oxygen interstitial near the heterointerface of an amorphous HfO2 film on amorphous InGaZnO4 (0.8 Å into the amorphous InGaZnO4 from interface 2, bonded to 1 Hf + 1 In + 1 O at charge +1, bonded to 1 Ga + 2 Hf at charge -2) was studied in TASK (remark: one site in one model; shallow levels aren't counted; includes a wider rearrangement of the stack), where its stable charge with the Fermi level at the VBM of amorphous InGaZnO4 equals 1 e and its stable charge with the Fermi level at the CBM of amorphous InGaZnO4 equals -2 e. Within RPBE//r2SCAN+rVV10, the reaction In-O-H* + SiCl4 → In-O-SiCl3* + HCl (next cycle's ligand exchange; following O-H* + InMe3 → O-InMe2* + CH4 and then O-InMe2* + H2O → O-InMe(OH)* + CH4 and then O-InMe(OH)* + H2O → O-In(OH)2* + CH4; the grafted In is bonded to one O and one OH of the surface) on α-cristobalite SiO2(101) with 4.9 single silanols per nm² (1.63 nm² cell) (remark: not checked against measurements; the starting surface has a lower form) is found to have an adsorption energy before reaction (negative if bound) of 0.32 eV and a reaction energy (from the separated reactants to the separated products, at the best site found) of -0.25 eV. the elementary step SiH3CH3* → SiH2CH3* + H* on the Si termination of TaSi2(10-12) at 7.9 nm⁻² Br precoverage (1.53 nm² cell) was studied in optB88-vdW//rev-vdW-DF2 (remark: the same calculation in rev-vdW-DF2 missed its lab check on clean surfaces' barriers; the layer has a lower arrangement that the search missed; the surface itself rearranges; the layer rearranges into a higher form than its reference, and a lower one may exist; may include a further rebuilding of the surface; only an estimate, as no saddle converged), where its energy of the transition state relative to the gas-phase reactant equals 0.95 eV and its energy of the transition state less that on the clean surface, both relative to the gas equals 1.54 eV. Within HSE06 ΔSCF on r2SCAN+rVV10 geometries, a C atom (in C9H17N2Zr; bonded to H, 2 C and Zr; one of 5 alike) of the adsorbed product of the step O-H* + ZrCp(NMe2)3 → O-Zr(C5H5)(NMe2)2* + HNMe2 on hydroxylated m-HfO2(-111) slab with 2.3 singly coordinated and 2.3 bridge-bonded OH groups per nm² of surface (coverage 0.76 per nm²) (remark: not checked against measurements; the product may have lower forms) is found to have a core-level C 1s binding-energy shift (relative to C bonded to H, 2 C and Zr in gaseous ZrCp(NMe2)3) of -0.21 eV. Within r2SCAN+rVV10, the reaction Ga(C2H5)3(g) → Ga(C2H5)2* + C2H5* (dissociative adsorption; Ga(C2H5)2 goes to the N rest atom and C2H5 to the In adatom) at an adatom and the nearest rest atom (bare In and bare N) on clean InN(000-1)-2×2 with In adatoms (1.30 nm² cell) is found to have a zero-point correction to the activation barrier (from the adsorbed state) of -0.02 eV, a zero-point correction to the transition-state energy (relative to the separated reactants) of -0.04 eV, a zero-point correction to the adsorption energy before reaction of -0.02 eV and a zero-point correction to the reaction energy (from the separated reactants to the product) of 0.01 eV. Mo((CH3)3CN)2(N(CH3)2)2 adsorbed on Si-terminated tetragonal MoSi2(112) precovered with 19.4 Mo per nm² (1.65 nm² cell) was studied in rev-vdW-DF2 (remark: an adsorbed state may be short-lived), where its shortest bond from adsorbate Mo to surface Mo equals 2.70 Å, its shortest bond from adsorbate C to surface Mo equals 2.51 Å, its shortest bond from adsorbate H to surface Mo equals 2.09 Å, its shortest bond from adsorbate N to surface Mo equals 2.03 Å, its longest C-C bond length within the adsorbate equals 1.55 Å and its longest Mo-N bond length within the adsorbate equals 2.35 Å. Zn on Ga's site at the P core of the 30° Shockley partial in GaP in F-43m (Burgers vector 1/6⟨112⟩, line along ⟨110⟩, glide plane (111), core structure: glide set, with its core atoms paired along the line, one defect per 15.4 Å of line) was studied in r2SCAN (remark: this method missed its lab check in Si; includes the potential of a charged line, which depends on the cell), where its binding energy to the dislocation (positive if they attract, charge -1) equals 0.41 eV. oxygen interstitial near the heterointerface of an amorphous ZrO2 film on amorphous Al2O3 (5.1 Å into the amorphous Al2O3 from interface 2, bonded to 2 O at charge +2, bonded to 3 Al at charge -2, Fermi level at the VBM of amorphous ZrO2, against O2 molecules) was studied in HISS (remark: one site in one model; the defect moves or rebonds away from this site; not converged with the cell's size; not checked against measurements), where its formation energy (charge -2) equals 5.93 eV. Within RPBE//rev-vdW-DF2, an acetylacetonate (acac) overlayer on the Al-terminated NiAl(100) surface (1.49 nm² cell, acac: acetylacetonate) (remark: not checked against measurements; a forced packing, past saturation) is found to have a mean formation energy per adsorbate (4.0 per nm², against CH4(g), H2O(g) and H2(g)) of 5.41 eV. Within harmonic transition-state theory on optB88-vdW//rev-vdW-DF2, CH2CH2I* → C2H4* + I* on Co(0001) (remark: the same calculation in rev-vdW-DF2 missed its lab check on barriers; no saddle, as the path falls straight to the products; a reactant or product has no intact minimum) is found to have a log10 of the backward rate constant in s⁻¹ (300 °C, per site at unit coverages) of -7.3. Within DD-RSH-CAM, interstitial Mn in 3R-MoS2 in R3m is found to have a distance from the Mn atom to its nearest neighbour, S (charge +2) of 2.45 Å, a distance from the Mn atom to its nearest neighbour, S (charge +1) of 2.45 Å and a distance from the Mn atom to its nearest neighbour, S (charge 0) of 2.43 Å. Within rev-vdW-DF2, the elementary step CH3CH2I* → C2H5* + I* on F-covered Ir(111) with 11.6 preadsorbed F atoms per nm² (1.03 nm² cell) (remark: this method missed its lab check on clean surfaces' barriers; any barrier to entering the layer is left out) is found to have an energy of the transition state relative to the gas-phase reactant of -1.95 eV. monoclinic (P21/c) Hf0.5Zr0.5O2 with Al on 6.25% of the cation sites and Ta on 6.25% of the cation sites (clamped to the polar phase's (001) plane at 0% biaxial strain, in its own lowest orientation, one quasi-random Hf14Zr14Al2Ta2O64 cell) was studied in r2SCAN+rVV10, where its effective coordination number of Al equals 5.2, its mean bond length of Al equals 1.947 Å, its effective coordination number of Hf equals 6.7, its mean bond length of Hf equals 2.127 Å, its effective coordination number of Zr equals 6.6 and its mean bond length of Zr equals 2.134 Å. A Ti atom (in C7H11NTi; bonded to N and 5 C, and to 2 O of the surface) of the adsorbed product of the step O-H* + O-Ti(C5H5)(NMe2)2* → (O)2Ti(C5H5)(NMe2)* + HNMe2 (earlier: TiCp(NMe2)3 binds at O-H and loses NMe2 as HNMe2) on surface-hydroxylated anatase TiO2(001) (4.7 OH_t/nm²) (coverage 0.78 per nm²) was studied in PBEsol ΔSCF on r2SCAN+rVV10 geometries (remark: its lab check passed, but had no case like this; the real surface's full reconstruction is left out; its calibration, in a metal, may not carry over; the product may have lower forms; less sure for a transition metal in a compound), where its core-level Ti 2p3/2 binding energy (from the vacuum level of the adsorbate-free surface, calibrated to one measured line) equals 461.65 eV. An O atom (bonded to 3 Al at 1.81 to 1.95 Å; 2.6 Å from the defect's centre; 3.1 Å into the amorphous Al2O3 from the interface at the Ga face (0001) of GaN) at an O vacancy (charge 0; 1.1 Å into the amorphous Al2O3 from the interface at the Ga face (0001) of GaN) in a stack of Al2O3-covered GaN(0001) was studied in HSE06 (remark: one small model of the interface; the glass has partly ordered), where its intrinsic-atomic-orbital (IAO) charge of O (ground state) equals -0.88 e. An In atom (bonded to 4 O; to 5 O without the defect; 3.30 Å from the defect) at interstitial H (charge -1; as a hydroxyl; nearest metals Zn at 2.5 Å, Zn at 2.6 Å, In at 2.8 Å, Ga at 2.9 Å and Zn at 3.1 Å) in low-density a-InGaZnO4 (ρ = 5.24 g/cm³) was studied in LAK on r2SCAN geometries (remark: such values missed their lab check, which had only other elements; a learned potential made the glass; the structure isn't a minimum in HSE06; metals trap two of the electrons, and in HSE06 such forms are almost never as stable as charge +1), where its quadrupole coupling C_Q of ¹¹⁵In equals 205 MHz. Within r2SCAN on HSE06 geometries, the aluminum-yttrium pair (Al(Ge)–Y(Ge)) in quartz-type germanium dioxide (charge -1, spin 1/2, about C1 symmetry, nucleus: Ge with 4 O at 1.72 to 1.75 Å, 3.09 Å from the atom with the most spin) (remark: the isotropic part lacks core polarization) is found to have an isotropic ⁷³Ge hyperfine coupling a of 0.54 MHz and an axial ⁷³Ge hyperfine coupling b (A∥ = a + 2b) of -0.09 MHz. Within r2SCAN-D4/SMD//B3LYP-D4, oxidation of the Si-Si bond of Si(SiH3)2F-SiH3 (Si cluster model) by peracetic acid(aq) with HF(aq) (3 further explicit waters, etchant at 1 mol/L, its parts already together, multistep oxidation) (remark: this method missed its lab check) is found to have a Gibbs energy barrier at 25 °C (largest rise from the reactants or any minimum reached first) of 39.0 kJ/mol and a log10 of the Eyring rate per bond in s⁻¹ (25 °C, 1 mol/L of preassociated etchant) of 6.0. The carbon-silicon pair (C(Al)–Si(Al)) in corundum (alumina) (charge +1, C3 symmetry, local vibrational mode: the only one, 2-fold degenerate) was studied in r2SCAN (remark: its lab check passed, but had no case like this), where its harmonic wavenumber equals 1103 cm-1, its harmonic wavenumber (from the fewer displacements used to compare functionals) equals 1105 cm-1 and its harmonic wavenumber (¹³C in place of ¹²C at the defect's C) equals 1072 cm-1. Within HSE06, a silicon atom occupying a phosphorus lattice site (Si(P)) in ordered Ga0.25Al0.75P in No. 215 (an ordered alloy) (remark: not checked against measurements) is found to have a zero phonon line (electron capture at charge 0) of 1.66 eV, a relaxation energy (electron capture at charge 0) of 0.34 eV, a mean phonon energy (electron capture at charge 0) of 44 meV, a lower bound on the Huang Rhys factor (electron capture at charge 0) of 7.7, a classical barrier to nonradiative capture (electron capture at charge 0) of 1.30 eV and an emission peak if radiative (electron capture at charge 0) of 1.32 eV. Within B2GP-PLYP-D3(BJ)//ωB97X-D3(BJ), the ion-pair process e⁻ + Cr(CO)4(N2) → [Cr(CO)4]⁻ + [N2]⁺ + e⁻ (gas phase) (remark: not checked against measurements; spin-contaminated) is found to have a thermochemical threshold energy at 0 K of 14.88 eV. Within rev-vdW-DF2 with HSE06 band edges, P on Se's site in Ge4SeS3 in P-1 (an ordered alloy, with the pure elements as reservoirs) (remark: not checked against measurements) is found to have a formation energy with Fermi level in mid gap of 0.82 eV and a most stable charge with Fermi level in mid gap of -1 e. Within optB88-vdW//rev-vdW-DF2, the reaction Ru(acac)2(CO)2* → Ru(CH3C(O)CHC(CH2)O)(acac)(CO)2* + H* on Al/Ru-terminated RuAl(110) (acac: acetylacetonate) (remark: the same calculation in rev-vdW-DF2 missed its lab check) is found to have an activation barrier from the adsorbed reactant of 0.09 eV and an energy of the transition state relative to the gas-phase reactant of -2.91 eV. Within r2SCAN ΔSCF on r2SCAN+rVV10 geometries, an O atom (in C6MoO6; bonded to C; one of 2 alike) of reacted Mo(CO)6 (split into C5MoO5 (on Ta) and CO (on Ta)) on bare θ-TaN(0001), ending in Ta (coverage 1.12 per nm²) (remark: not checked against measurements; the surface is metastable, as it has a lower form; other products may be lower) is found to have an initial-state part of the O 1s shift (relative to O bonded to C in gaseous hexacarbonylmolybdenum, after adding the adsorbate-free surface's work function) of 0.21 eV.